Simulation summary

Cs2LiCoBr6 (P-3m1); r²SCAN+rVV10; atomic volume 29.5 Å³ per atom